Calculated properties

TiMo4 (R-3m), Ta substituting for Ti, 1 in 7 by r2SCAN+SOC (remark: doubtful: it includes the strain energy of another functional's geometry) -> ΔE_sub 0.09 eV